Calculated properties

Calculations on NbAg (Pm-3m) with r²SCAN-L yield a ΔE_mix vs. Im-3m Nb and Im-3m Ag of 564.0 meV per atom.